DFT results

Compound; Space group; Case; Theory; Bulk modulus B [GPa]; measured
BaSrO2; P4/mmm; -; r2SCAN; 81; -
TaMo2N2; P6_3/mmc; -; r2SCAN; 334; -
L12 MgAl3; -; without spin polarization; r2SCAN; 75; -
TiCu4Be; P-6m2; -; r2SCAN; 150; -
Ag2PdO2; Immm; -; r2SCAN+rVV10; 117; -
LiTl; Pm-3m; -; r2SCAN; 32; -
Tc6N; P-31m; -; r2SCAN; 329; -
Tm2NiSiO6; P21/c; -; PBE; 192; -
PbO; Pmn2_1; -; r2SCAN+rVV10; 27; PbO (massicot, Pbcm): bulk modulus 22.7 GPa (single crystal, isothermal, single-crystal XRD compression)
TiNi6Si; Fm-3m; -; r2SCAN; 226; -
Mo4BP3; Cmcm; -; r2SCAN; 241; -
Tl3BO3; P63/m; -; r2SCAN+rVV10; 30; -